Computed values

r²SCAN predicts that Au incorporated on the Ir sublattice (AuIr) in HfIrAl2 [Cmcm, #63] (1/8 substitution) has a density of states within about 0.4 eV of the Fermi level of 0.354 states/eV per atom.
HSE06 predicts that Pb incorporated on the Na sublattice (PbNa) in NaBeAs [P63/mmc, #194] (1/8 substitution) has a calculated widest gap near the Fermi level of 1.148 eV, a calculated gap between filled and empty levels of 0.000 eV, a net spin moment of the cell of 1 μB and a largest spin moment on one atom of 0.164 μB.
r²SCAN gives the W7Ag (100) surface [Cmmm, #65] (7.9 Å slab) a surface energy of 3.54 J/m².
r²SCAN predicts that Cl incorporated on the S sublattice (ClS) in ordered Mg0.75Cd0.25S [P-43m, #215] (1/16 substitution) has a substitution energy of 1.52 eV.
r²SCAN predicts that a neutral Ni vacancy (site 2 of 3) in CoNi7 [P-6m2] (24-atom cell, Ni-rich) has a formation energy of 1.35 eV.
r²SCAN gives the MgAu2Sn (110) surface [Fm-3m, #225] (4.8 Å slab) a work function of 4.17 eV.
HSE06 gives a neutral Ga-site vacancy (VGa) in MgGaAlO4 [C2/m, #12] (supercell size: 42 atoms) a calculated widest gap near the Fermi level of 3.953 eV, a calculated gap between filled and empty levels of 0.533 eV, a net spin moment of the cell of 3 μB and a largest spin moment on one atom of 0.654 μB.
r2SCAN+D3(BJ) predicts that the SrAgZnSi2 (100) surface [I-4m2, #119] (4.3 Å slab) has a surface energy of 1.18 J/m².
TASK predicts that a neutral Ca-site vacancy (VCa) in calcium indate [Cmcm, #63] (supercell size: 28 atoms) has a net spin moment of the cell of 2 μB and a largest spin moment on one atom of 0.548 μB.
LDA predicts that a neutral N interstitial in TiTa2Nb3C3 [R3] (36-atom cell) has a density of states within about 0.4 eV of the Fermi level of 0.468 states/eV per atom.
r²SCAN gives Ca2BiAs [P4/mmm, #123] a formation energy of -0.98 eV per atom.
SG4 gives Y2SSeH2 [P-3m1, #164] a mean electronic relative permittivity of 8.441 and a long-wavelength refractive index (mean over directions) of 2.905.
HSE06 predicts that a neutral Si-site vacancy (VSi) (next to 1 C) in SnSi3C [C2/m, #12] (supercell size: 30 atoms) has a density of states within about 0.4 eV of the Fermi level of 0.230 states/eV per atom.
PBEsol predicts that Mo incorporated on the Zr sublattice (MoZr) (next to 3 C and 3 N) in Zr2TiCN2 [P3m1, #156] (25% Mo substitution) has a density of states within about 0.4 eV of the Fermi level of 0.371 states/eV per atom.
PET-OMat-S (machine-learned potential) predicts that the Sc4FeRh3 (100) surface [I4/mmm, #139] (6.7 Å slab) has a surface energy of 1.59 J/m².
PBEsol gives manganese diantimonide [Pa-3, #205] a density of states within about 0.4 eV of the Fermi level of 0.579 states/eV per atom, a spin polarisation near the Fermi level of -41.38 %, a shear modulus (Hill average) of 26.79 GPa, a Young's modulus (Hill average) of 71.30 GPa, an elastic constant C11 of 119.0 GPa and an elastic constant C12 of 45.97 GPa.
HSE06 gives a neutral Fe-site vacancy (VFe) in Sr3FeN3 [P63/m, #176] (supercell size: 28 atoms) a density of states within about 0.4 eV of the Fermi level of 0.116 states/eV per atom, a net spin moment of the cell of 0.000 μB and a largest spin moment on one atom of 1.889 μB.
HSEsol predicts that the (100) surface of BaAg2Al2 [P4/nmm] (4.6 Å film) (remark: doubtful: it includes the strain energy of another functional's geometry) has a surface energy of 0.80 J/m².
HSE06 gives a neutral Eu vacancy in LiEuPSe4 [Ama2] (28-atom cell) a density of states within about 0.4 eV of the Fermi level of 0.252 states/eV per atom, a spin polarisation near the Fermi level of 67.76 %, a net spin moment of the cell of 19 μB and a largest spin moment on one atom of 6.662 μB.
r²SCAN predicts that In6PAs5 [R3, #146] (remark: doubtful: the gap is so narrow that the bands may be inverted) has a hole mass (harmonic mean over directions) of 0.065 m_e.
HSE06 gives Fe incorporated on the Co sublattice (FeCo) in SrCo2Ga3 [Cmcm, #63] (1/8 substitution) (remark: doubtful: it includes the strain energy of another functional's geometry) a substitution energy of -5.27 eV.
sX-LDA predicts that the Cd2ZnSeTe2 (010) surface [Cmc21, #36] (11.4 Å slab) has an ionization energy of 6.00 eV.
PBEsol predicts that TaRuCo [P63/mmc, #194] has a volume of 13.4 Å³ per atom.
HSE06 gives Ga4BP5 [R3m] a calculated smallest direct gap of 1.416 eV.
Experiment gives LaF3 (P-3c1) a band gap of 10.0 eV (approximate value). HSE06 predicts that lanthanum fluoride [P63/mmc, #194] has a calculated band gap of 9.42 eV.
PBEsol gives In incorporated on the Sn sublattice (InSn) in La3Ag4Sn2Ge2 [C2/m, #12] (1/6 substitution) a substitution energy of 0.57 eV.
PBEsol gives the UCuBi2 (100) surface [P4/nmm, #129] (9.0 Å slab) (remark: not the ground state) a work function of 3.87 eV.
SG4 predicts that a (100) thin film of Sc4GeS3 (approximately 8 Å thick, with In on the outermost Sc sites) has a density of states within about 0.2 eV of the Fermi level of 0.304 states/eV per atom.
r2SCAN+D3(BJ) gives Na substituting for In (6-fold site) in In3Se4 [R-3m] (1 in 12) a lattice constant a of 3.985 Å, a lattice constant c of 38.12 Å, a mean distance from the doped site to its 6 nearest neighbours of 2.884 Å and a change in volume per atom of -0.908 %.
HSE06 gives a neutral Zn interstitial in Rb2Zn3O4 [C2/c] (36-atom cell) a calculated widest gap near the Fermi level of 2.877 eV and a calculated gap between filled and empty levels of 2.877 eV.
PET-MAD-S 1.6 (machine-learned potential) gives InPd4Bi2Sb [Imm2] a shear modulus (Hill average) of 18.13 GPa, a Young's modulus (Hill average) of 51.05 GPa, a highest zone-centre vibration of the computed cell of 186.2 cm⁻¹, an energy of mixing from InPd4Sb3 and InPd4Bi3 in the Imm2 structure of 3.383 meV/atom, a Poisson's ratio (Hill average) of 0.408 and a longitudinal speed of sound in a polycrystal of 3.341 km/s.
PBEsol predicts that the Ti4FeNi (010) surface [Cmmm, #65] (14.3 Å slab) has a density of states within about 0.2 eV of the Fermi level of 1.139 states/eV per atom, a spin polarisation near the Fermi level of 10.10 % and a largest spin moment on one atom of 0.482 μB.